Calculated properties

With ωB97M-V/C-PCM//B3LYP-D4, we obtain for the aqueous cleavage of the Ga-O bond of Ga(OH)2(H2O)-OZn(OH)(H2O)2 (a cluster model of an oxide of In, Ga, Zn or Sn, such as IGZO or ITO) by HF with H3O⁺ (3 further explicit waters, etchant at 1 mol/L, its parts already together, a path on which the metal first binds the new group) (remark: this method missed its lab check; the change with temperature is unreliable; the metal has fewer neighbors than in many solids, so may react far more easily than its film; the metal may hold too few waters; ωB97M-V's barriers on metals are below measured ones; forms with a further bridge, which can be much lower, were left out) a log10 of the per-bond transition state theory rate in s⁻¹ at 80 °C with 1 M preformed etchant complex of 4.2.

With HSE06 ΔSCF on r2SCAN geometries, we obtain for the (Sr_Zr–Cl_O) defect complex in m-ZrO2 (charge -1, on the O site with 3 Zr at 2.05 to 2.16 Å, atom: Cl with 4 Zr at 2.45 to 3.27 Å, 9 O at 2.60 to 3.02 Å and 1 Sr at 2.75 Å, part of the defect) (remark: such values missed their lab check, which had only other elements) a Cl 2p binding energy minus that of chlorine substituting for oxygen in charge state +1 of -0.60 eV.

With LAK on r2SCAN geometries, we obtain for an O atom (bonded to 3 In and 1 Zn; 3.87 Å from the defect) at an O vacancy holding two H (charge +2; as one H on metal and a hydroxyl; the missing O was bonded to 2 In and 2 Zn; nearest metals Zn at 1.9 Å, Zn at 1.9 Å, In at 2.6 Å, In at 2.9 Å and Zn at 3.3 Å) in a-In-Zn-O (cation ratio In:Zn = 1:5) (remark: such values missed their lab check; a learned potential made the glass) a ¹⁷O C_Q of -2.41 MHz.

Calculations on the point defect Cl_C in 3C-SiC (charge +2, 1 unpaired electron, no free-carrier scattering, 1e20 defects/cm³, 300 K, relaxation-time approximation) with HSE06 (partly with r2SCAN force constants) + T-matrix and Boltzmann transport (remark: the same calculation in r2SCAN missed its lab check on dopants that give free carriers; the defect's scattering is probably a little low; leaves out scattering by the defect's spin or reorientation; may not be converged in the phonon mesh; from a small supercell, whose images affect the defect strongly) yield a phonon frequency at 50% cumulative lattice thermal conductivity of 2.4 THz and a phonon MFP at 50% thermal conductivity accumulation of 2200 nm.

Calculations on the (V_O–Sn_In) defect complex in c-In2O3 (on the In site with 6 O neighbours at a mean 2.19 Å, net spin 0 μB at charge +3 and 1 μB at charge +2) with DD-r2SCAN (remark: one charge is never the lowest (negative U); the pair isn't bound at some charges; from an extrapolated curve; such barriers missed their lab check, and real ones can be far lower) yield an Eb,n (classical, CC diagram, q = +3 before capture) of 0.03 eV and a Marcus activation energy for electron capture by the defect in charge state +3 of 0.01 eV.

Calculations on monoclinic (P21/c) Hf0.5Zr0.5O2 with La on 6.25% of the cation sites and H on 3.12% of the anion sites (stress-free, one quasi-random Hf15Zr15La2O62H2 cell) with DFT-HSE06 (remark: not checked against measurements) yield a short lattice constant of the pseudocubic cell of 5.168 Å, an intermediate pseudocubic lattice parameter of 5.216 Å and a longest pseudocubic lattice parameter of 5.331 Å.

With r2SCAN+rVV10, we obtain for Ca-Si co-doped h-BN-like GaN (8.33% Ca, 8.33% Si of cation sites), constrained to be planar (clamped to the wurtzite phase's (0001) plane at 0% biaxial strain, one quasi-random Ga40Ca4Si4N48 cell) a cell volume per cation of 22.41 Å³, a c-to-a ratio of 1.578 and a mean in-plane stress (tensile positive) of -17.8 GPa.

Calculations on the band of the bend of CH bonded to two C and Hf (mixed with the C-C stretch of CH bonded to two C and Hf; antisymmetric deformation of CH3 bonded to N; the highest in wavenumber of 6 such; 3 modes per cell) at the reacting site before the step O-H* + (O)2Hf(C5H5)(NMe2)* → (O)3Hf(C5H5)* + HNMe2 (earlier: HfCp(NMe2)3 binds at O-H and loses NMe2 as HNMe2, then the grafted group loses NMe2 as HNMe2 to another O-H) on SiO2 (amorphous, surface OH: 4.1 nm⁻²) (1.5 nm² cell) with r2SCAN+rVV10 (remark: not checked against measurements; one small patch, and a learned potential made the glass) yield a per-cell infrared absorption intensity for light polarized normal to the surface of 0.5 km/mol.

With LAK on r2SCAN geometries, we obtain for a Zn atom (bonded to 4 O; to 5 O without the defect; 2.14 Å from the defect) at an O vacancy (charge 0; the missing O was bonded to 3 In and 1 Zn; nearest metals In at 1.8 Å, Zn at 2.1 Å, In at 2.3 Å, In at 2.3 Å and Ga at 3.3 Å) in amorphous indium gallium zinc oxide with an atomic ratio of In:Ga:Zn = 2:1:1 (remark: such values missed their lab check; a learned potential made the glass) a ⁶⁷Zn quadrupole coupling C_Q (eQV_zz/h) of 43.0 MHz.

With r2SCAN+rVV10, we obtain for initially clean monoclinic WO3(001) with 1.8 × 10¹⁴ O atoms per cm² replaced, each by 2 Cl atoms (1.08 nm² cell) a shift of the vacuum level from the unmodified surface, relative to the potential deep in the slab of 0.38 eV.

Calculations on a Zn atom (bonded to 4 O; 3.34 Å from the defect) at interstitial H (charge -1; as a hydroxyl; nearest metals Zn at 2.3 Å, Zn at 2.5 Å, Zn at 2.7 Å, In at 2.7 Å and In at 2.7 Å) in a-In-Zn-O (cation ratio In:Zn = 1:3) with LAK on r2SCAN geometries (remark: such values missed their lab check; a learned potential made the glass; it may ionize in a larger cell; metals trap two of the electrons, and in HSE06 such forms are almost never as stable as charge +1) yield a ⁶⁷Zn quadrupole coupling C_Q (eQV_zz/h) of -24.4 MHz.

Calculations on the point defect Ar_i in Al7BN8 in Cm, monoclinic (an ordered alloy) with r2SCAN with HSE06 band edges (remark: the carriers may be the host's own; a lower state may be missing; a charge may not be stable) yield a max. stable charge state q of 4 e.